## MgAu8Al2 in C2/m
r2SCAN results
Al quadrupolar coupling constant CQ (absolute value): 5.54 MHz
frequency of the uppermost Al NQR line: 1.64 MHz

## Sc2NiPt3 in Cmmm
r2SCAN results
Ni quadrupolar coupling constant CQ (absolute value): 5.20 MHz
frequency of the uppermost Ni NQR line: 2.82 MHz

## RbNaGeO3 in Pna21
r2SCAN results
Na quadrupolar coupling constant CQ (absolute value): 0.770 MHz
frequency of the uppermost Na NQR line: 0.424 MHz
Ge-site Vzz: -12.0 ×10²¹ V/m²
asymmetry parameter of the electric field gradient at Ge: 0.89
Ge quadrupolar coupling constant CQ (absolute value): 56.7 MHz
frequency of the uppermost Ge NQR line: 8.83 MHz

## Ca2ScAlO in P4/mmm
r2SCAN results
Sc quadrupolar coupling constant CQ (absolute value): 15.1 MHz
frequency of the uppermost Sc NQR line: 3.23 MHz
Al-site Vzz: -0.94 ×10²¹ V/m²
asymmetry parameter of the electric field gradient at Al: 0.00
Al quadrupolar coupling constant CQ (absolute value): 3.33 MHz
frequency of the uppermost Al NQR line: 0.999 MHz

## Cu2MgAlTe4 in I-42m
r2SCAN+rVV10 results
Mg quadrupolar coupling constant CQ (absolute value): 0.457 MHz
frequency of the uppermost Mg NQR line: 0.137 MHz
Al-site Vzz: -0.38 ×10²¹ V/m²
asymmetry parameter of the electric field gradient at Al: 0.00
Al quadrupolar coupling constant CQ (absolute value): 1.35 MHz
frequency of the uppermost Al NQR line: 0.404 MHz

## La2Ni3Zn2 in C2/m
r2SCAN results
Zn quadrupolar coupling constant CQ (absolute value): 30.5 MHz
frequency of the uppermost Zn NQR line: 8.54 MHz

## BaCaAgAu in Amm2
r2SCAN results
Ca quadrupolar coupling constant CQ (absolute value): 1.37 MHz
frequency of the uppermost Ca NQR line: 0.294 MHz
Ag-site Vzz: 9.46 ×10²¹ V/m²
asymmetry parameter of the electric field gradient at Ag: 0.51

## Sr2NiH5 in I4mm
r2SCAN results
Ni quadrupolar coupling constant CQ (absolute value): 23.8 MHz
frequency of the uppermost Ni NQR line: 11.9 MHz

## Zr2SbS in R3m
r2SCAN results
S quadrupolar coupling constant CQ (absolute value): 2.33 MHz
frequency of the uppermost S NQR line: 1.16 MHz

## Zn2BeWN4 in Pmn21
r2SCAN results
Be quadrupolar coupling constant CQ (absolute value): 0.121 MHz
frequency of the uppermost Be NQR line: 0.065 MHz
W-site Vzz: -14.1 ×10²¹ V/m²
asymmetry parameter of the electric field gradient at W: 0.96

## Mn(AsF6)2 in P-1
r2SCAN+U+rVV10 results
As quadrupolar coupling constant CQ (absolute value): 22.9 MHz
frequency of the uppermost As NQR line: 11.5 MHz

## Sc3Hf2TiN6 in C2/m
r2SCAN results
Ti quadrupolar coupling constant CQ (absolute value): 3.83 MHz
frequency of the uppermost Ti NQR line: 0.772 MHz

## TiCo4Si2 in P42/mnm
r2SCAN results
Co quadrupolar coupling constant CQ (absolute value): 13.2 MHz
frequency of the uppermost Co NQR line: 2.52 MHz
Si-site Vzz: 1.89 ×10²¹ V/m²
asymmetry parameter of the electric field gradient at Si: 0.76

## SrLa5Al3 in P63/mcm
r2SCAN results
Al quadrupolar coupling constant CQ (absolute value): 1.74 MHz
frequency of the uppermost Al NQR line: 0.488 MHz

## MoNi4 in I4/m
r2SCAN results
Ni quadrupolar coupling constant CQ (absolute value): 7.15 MHz
frequency of the uppermost Ni NQR line: 3.74 MHz

## K2CuTaSe4 in Fddd
r2SCAN+rVV10 results
Cu quadrupolar coupling constant CQ (absolute value): 7.10 MHz
frequency of the uppermost Cu NQR line: 3.70 MHz
Ta-site Vzz: -9.20 ×10²¹ V/m²
asymmetry parameter of the electric field gradient at Ta: 0.86
Ta quadrupolar coupling constant CQ (absolute value): 706 MHz
frequency of the uppermost Ta NQR line: 139 MHz

## Mn2TaTe6 in C2/m
r2SCAN+rVV10 results
Ta quadrupolar coupling constant CQ (absolute value): 1396 MHz
frequency of the uppermost Ta NQR line: 293 MHz

## SrLaPS in R3m
r2SCAN+rVV10 results
La quadrupolar coupling constant CQ (absolute value): 15.7 MHz
frequency of the uppermost La NQR line: 3.37 MHz
P-site Vzz: 1.11 ×10²¹ V/m²
asymmetry parameter of the electric field gradient at P: 0.00
S-site Vzz: -0.85 ×10²¹ V/m²
asymmetry parameter of the electric field gradient at S: 0.00

## PdGaSn in Pnma
r2SCAN results
Ga quadrupolar coupling constant CQ (absolute value): 35.2 MHz
frequency of the uppermost Ga NQR line: 18.9 MHz
Sn-site Vzz: -8.28 ×10²¹ V/m²
asymmetry parameter of the electric field gradient at Sn: 0.24

## Ba(SeH)I in C2/m
r2SCAN+rVV10 results
H quadrupolar coupling constant CQ (absolute value): 0.125 MHz
frequency of the uppermost H NQR line: 0.095 MHz
Se-site Vzz: 37.3 ×10²¹ V/m²
asymmetry parameter of the electric field gradient at Se: 0.10
I-site Vzz: -3.60 ×10²¹ V/m²
asymmetry parameter of the electric field gradient at I: 0.91

## TlSrIO6 in P-31c
r2SCAN results
O quadrupolar coupling constant CQ (absolute value): 8.46 MHz
frequency of the uppermost O NQR line: 2.40 MHz

## RbNaMo3O10 in Pnma
r2SCAN results
Na quadrupolar coupling constant CQ (absolute value): 2.11 MHz
frequency of the uppermost Na NQR line: 1.13 MHz

## CsPr(SO4)2 in Pnna
r2SCAN results
S quadrupolar coupling constant CQ (absolute value): 0.906 MHz
frequency of the uppermost S NQR line: 0.455 MHz

## GeV4Se4S4 in F-43m
r2SCAN results
V quadrupolar coupling constant CQ (absolute value): 3.44 MHz
frequency of the uppermost V NQR line: 0.718 MHz
Se-site Vzz: -6.04 ×10²¹ V/m²
asymmetry parameter of the electric field gradient at Se: 0.98
S-site Vzz: 12.5 ×10²¹ V/m²
asymmetry parameter of the electric field gradient at S: 0.03